Simulation summary

Calculations on the band of the O-H stretch of weakly hydrogen-bonded OH bonded to Si (the highest in wavenumber of 3 such; one mode per cell) at the reacting site after the step O-H* + HfI4 → O-HfI3* + HI on OH-terminated α-cristobalite SiO2(101) with 4.9 single Si-OH groups per nm² (supercell cross-section 1.6 nm²) with GGA-PBEsol (remark: not checked against measurements; the product may have lower forms) yield a per-cell infrared absorption intensity for light polarized normal to the surface of 1.2 km/mol.